First-principles data

## calcium telluride (CaTe) (P63/mmc), optimized at 1.5 GPa, initially NiAs-type
DFT (LDA) results
mean electronic relative permittivity: 6.916
long-wavelength refractive index (mean over directions): 2.630
birefringence (extraordinary less ordinary index): -0.004

## BeInAlSe2S2 (C2)
DFT (PBEsol) results
mean electronic relative permittivity: 6.428
long-wavelength refractive index (mean over directions): 2.535

## wurtzite-derived zinc antimony nitride
r2SCAN+D3(BJ) results
remark: doubtful
mean electronic relative permittivity: 7.365
long-wavelength refractive index (mean over directions): 2.714

## Cs2CoS2F (P-3m1), [0001] axis strained by +2.25%, remaining dimensions unchanged
DFT (PBEsol) results
remark: doubtful
mean electronic relative permittivity: 9.331
long-wavelength refractive index (mean over directions): 3.055

## CaZn3Se3Te (R3m)
DFT (PBEsol) results
remark: doubtful
mean electronic relative permittivity: 6.997
long-wavelength refractive index (mean over directions): 2.645

## Cs2TaOCl5 (I4mm)
DFT (LDA) results
mean electronic relative permittivity: 2.936
long-wavelength refractive index (mean over directions): 1.714
birefringence (extraordinary less ordinary index): -0.058

## SnHfO3 (R3m)
DFT (LDA) results
mean electronic relative permittivity: 5.676
long-wavelength refractive index (mean over directions): 2.382
birefringence (extraordinary less ordinary index): -0.089

## CsKAuP (P21/m), 4 GPa
DFT (PBEsol) results
remark: doubtful
mean electronic relative permittivity: 8.888
long-wavelength refractive index (mean over directions): 2.981

## Mg2CdZnSe4 (P-4m2), under biaxial strain of -2% in the (110) plane
r2SCAN+D3(BJ) results
mean electronic relative permittivity: 5.221
long-wavelength refractive index (mean over directions): 2.285

## Na2YScSe4 (P2/m)
r2SCAN+D3(BJ) results
mean electronic relative permittivity: 5.810
long-wavelength refractive index (mean over directions): 2.410

## ordered Cd0.5Hg0.5S (C2), under biaxial strain of +2.4% in the (010) plane
DFT (PBEsol) results
remark: doubtful
mean electronic relative permittivity: 9.315
long-wavelength refractive index (mean over directions): 3.052

## Lu2ScF9 (R-3)
DFT (PBEsol) results
mean electronic relative permittivity: 2.590
long-wavelength refractive index (mean over directions): 1.609
birefringence (extraordinary less ordinary index): 0.004

## Ba2Cu2STe2 (C2/m)
DFT (PBEsol) results
remark: doubtful
mean electronic relative permittivity: 9.439
long-wavelength refractive index (mean over directions): 3.072

## Ga3AlP2As2 (R3m), under biaxial strain of +3% in the (11-20) plane
DFT (PBEsol) results
remark: doubtful
mean electronic relative permittivity: 11.87
long-wavelength refractive index (mean over directions): 3.445

## CsInCl3 (R-3)
DFT (PBEsol) results
mean electronic relative permittivity: 4.144
long-wavelength refractive index (mean over directions): 2.036

## BeZn2S3 (P3m1)
AK13 results
mean electronic relative permittivity: 4.739
long-wavelength refractive index (mean over directions): 2.177
birefringence (extraordinary less ordinary index): 0.020